First-principles data

Compound & Space group & Case & Theory & Remark & ΔEf [eV] \\
\hline
PbSnSTe & P-1 & neutral Te vacancy (next to 2 Pb and 4 Sn), 32-atom cell, from the pure elements & GGA-PBEsol & doubtful & 1.86 \\
AlBN2 & R3m & neutral B-on-Al antisite defect, 64-atom host supercell, chemical potentials taken from the elemental phases & MACE-MPA-0+D3(BJ) (machine-learned potential) & - & -0.03 \\
In2GaP3 & Pmn21 & neutral P self-interstitial, 24-atom host supercell, chemical potentials taken from the elemental phases & WC & - & 2.74 \\
Sr4Zn3Ge & Pmm2 & neutral Zn vacancy (site 1 of 3), 32-atom host supercell, chemical potentials taken from the elemental phases & HSE & doubtful: it includes the strain energy of another functional's geometry & 0.57 \\
La2BiFeO6 & R3 & neutral Bi-on-La antisite defect (site 2 of 2), 30-atom host supercell, chemical potentials taken from the elemental phases & r²SCAN+rVV10 & - & 5.89 \\
CaPd4Al6 & P-6m2 & neutral Pd vacancy (9-fold site), 33-atom host supercell, chemical potentials taken from the elemental phases & HSE & doubtful: it includes the strain energy of another functional's geometry & 2.76 \\
YAg5 & F-43m & neutral Y vacancy, 24-site supercell, μ_Ag at the Ag-rich limit & DFT-LDA & doubtful: it includes the strain energy of another functional's geometry & 2.76 \\
Ti5Ru6Sb & Immm & neutral Ru vacancy (next to 6 Ru, 1 Sb and 7 Ti), 24-atom host supercell, chemical potentials taken from the elemental phases & MACE-MPA-0 (machine-learned potential) & - & 2.18 \\
Zr3Fe2Rh & P4/mmm & neutral Zr vacancy (next to 8 Fe and 6 Zr), 24-atom host supercell, chemical potentials taken from the elemental phases & r²SCAN+rVV10 & - & 3.95 \\
MgZn3Se4 & P-43m & neutral Zn vacancy, 32-atom cell, from the pure elements & PET-OMat-S (machine-learned potential) & - & 3.43 \\
SnGe5Se3Te3 & Cm & neutral Se-on-Ge antisite (site 5 of 5), 36-atom cell, from the pure elements & DFT-LDA & doubtful & 0.90 \\
Mg8YZn4 & C2/m & neutral Y vacancy, 52-atom host supercell, chemical potentials taken from the elemental phases & r²SCAN+D3(BJ) & - & 2.59 \\